Computed values

compound, symmetry, functional, cell volume per atom [Å^3/atom]
Co3Cu5, R-3m, r²SCAN, 11.2
Cu4MoO5, Cm, r²SCAN, 13.1